r2SCAN+rVV10 predicts that orthorhombic KAuO₂(010)/B1 MgO(100) has a shortest distance across of 2.18 Å.

r2SCAN+rVV10 gives P4/mmm MnPt(101) on P212121 BaGeO3(001) (remark: this method failed a lab check: work of separation) a work of separation of 1.06 J/m².

HSE06 + SOC predicts that Al0.125Ga0.875As/In0.125Ga0.875As0.5P0.5 on GaAs(001) has an electron barrier from the first layer into the second of 0.0726 eV, a hole barrier from the first layer into the second of 0.0967 eV, a computed first layer's gap of 1.44 eV and a computed second layer's gap of 1.61 eV.

r2SCAN+rVV10 predicts that cubic ZnSe(110)/cubic Si(100), coincidence cell 4 has a work of separation of 1.20 J/m², a shortest distance across of 2.34 Å and an interface dipole of -0.301 eV.

r2SCAN+rVV10 predicts that monoclinic Ba₃As₁₄(010)/cubic InP(110) has a work of separation of 0.607 J/m², a shortest distance across of 2.74 Å and an interface dipole of -0.450 eV.

r2SCAN+rVV10 predicts that tetragonal Sn(100)/hexagonal NbSi₂(101̄0), coincidence cell 2 has a work of separation of 2.10 J/m², a shortest distance across of 2.78 Å and a contact potential of 0.450 eV.

r2SCAN+rVV10 gives cubic TiN(100)/tetragonal Ba₄As₂O(001) a shortest distance across of 2.61 Å and an interface dipole of 0.835 eV.

r2SCAN+rVV10 gives cubic TiN(100)/tetragonal BaSe₃(100) a shortest distance across of 2.57 Å and an interface dipole of -1.38 eV.